First-principles data

| Compound | Symmetry | Case | Theory | Result |
|---|---|---|---|---|
| tetragonal CdGe₂MgP₄ | I4̄ | temperature: 600, carriers: electrons, doping: 19 | AMSET, without screening, in r²SCAN with spin-orbit coupling | μn at 600 K from AMSET 92 cm²/Vs; Seebeck coefficient calculated with AMSET at 600 K and an electron concentration of 10¹⁹ cm⁻³ -429 μV K⁻¹; (S²σ)_max (n-type, T = 600 K, AMSET) 49.9 μW/(cm K²) |
| orthorhombic MoO₆RbSb | Ima2 | - | HSE06 hybrid DFT | calculated smallest valence-to-conduction band separation at the same k-point 3.95 eV; calculated band-gap energy (incl. SOC) 3.91 eV |
| monoclinic O₆SbScSr₂ | - | - | r2SCAN meta-GGA | magnetic moment 0.00 μB per atom |
| tetragonal Ge₂KPt₂ | I4/mmm | - | r2SCAN meta-GGA | volume 22.6 Å³ per atom |
| U2IrC2 | I4/mmm | - | r2SCAN meta-GGA | shear elastic modulus 60 GPa; Young modulus 163 GPa |
| monoclinic dipotassium tungstate (K₂WO₄) | C2/m | (100) face | r²SCAN+U | γ_surf 0.28 J/m^2 |
| triclinic Ca₄N₄Ti | P1̄ | - | r2SCAN meta-GGA | magnetic moment 0.00 μB per atom |
| orthorhombic BaCd₂O₃ | Immm | - | r2SCAN meta-GGA | formation energy from the elements -1.77 eV/atom |